With AM05, we obtain for NaCd₃ (space group Pm3̄m) a min. optical phonon freq. at Γ (imag. as negative) of 76.24 cm-1.